We ran r2SCAN meta-GGA on NiAl (CsCl prototype), Σ3 (112)[1-10] symmetric tilt grain boundary, Mn on Al site (replacing Al at the most open boundary site, coverage of one solute atom per 0.80 nm²) (remark: not checked against measurements) and found that its segregation energy relative to a substitutional site in bulk NiAl (negative = favorable segregation) is 0.04 eV.